First-principles data

Within r²SCAN+rVV10, C26H32CaN2O14P2 (P-1) is found to have an energy above hull of 151 meV/atom, a cohesive energy of 4.95 eV/atom and a density of 1.64 g/cm³.